Calculated properties

Compound & Space group & Functional & vib. free energy (50 K) [meV per atom] & vib. free energy (100 K) [meV per atom] & vib. free energy (200 K) [meV per atom] & vib. free energy (298 K) [meV per atom] & vib. free energy (600 K) [meV per atom] & vib. free energy (1000 K) [meV per atom] \\
\hline
trigonal strontium scandium ruthenium oxide SrScRuO6 & P312 & r2SCAN & 62 & 59 & 48 & 29 & -66 & -248 \\
rock-salt TlBr & Fm-3m & r2SCAN+rVV10 & 6 & -9 & -55 & -113 & -335 & -691 \\
tetragonal Bi2O2Se (bismuth oxyselenide) & I4/mmm & r2SCAN & 36 & 30 & 8 & -24 & -163 & -407 \\
ilmenite-type manganese metastannate & - & r2SCAN+U & 63 & 62 & 53 & 36 & -52 & -224 \\
tetragonal SnGeO4 & I41md & r2SCAN & 76 & 76 & 69 & 56 & -19 & -172 \\
tetragonal Fe4OF6 & P42/nmc & r2SCAN+U & 48 & 46 & 34 & 14 & -90 & -286 \\
orthorhombic AgF3 (silver trifluoride) & Pnma & r2SCAN & 44 & 41 & 26 & 2 & -112 & -323 \\
tetragonal AgAuF4 (silver tetrafluoroaurate) & I4/mcm & r2SCAN & 42 & 38 & 19 & -10 & -137 & -364 \\
monoclinic Ge2SiO6 & C2/c & r2SCAN & 87 & 86 & 77 & 61 & -17 & -173 \\
tetragonal intermetallic MgZrPt2Bi2 & I-42d & r2SCAN & 23 & 18 & -6 & -42 & -194 & -457 \\
triclinic C7H6N4S & P-1 & r2SCAN+rVV10 & 193 & 191 & 185 & 174 & 121 & 13 \\
Ta5Ga3 & I4/mcm & r2SCAN & 29 & 25 & 5 & -26 & -165 & -408 \\
monoclinic barium hafnium oxide BaHf2O5 & C2/m & r2SCAN & 58 & 55 & 42 & 21 & -81 & -272 \\
monoclinic Ba3B6O11(OH)2 & Pc & r2SCAN & 123 & 121 & 114 & 101 & 36 & -98 \\
Ba3Ir(CN)3 & P63/m & r2SCAN & 74 & 70 & 53 & 27 & -85 & -288 \\
rhombohedral Ba2Zn(BO3)2 & R-3m & r2SCAN & 81 & 79 & 67 & 49 & -42 & -214 \\